Simulation summary

When F(i)-Zn(Ga) in hexagonal gallium mononitride (Cs geometry, charge q = -1) is calculated with DFT-r2SCAN, the F-Zn bond distance at the defect site is 1.968 Å and the total spin magnetic moment is 1 μ_B.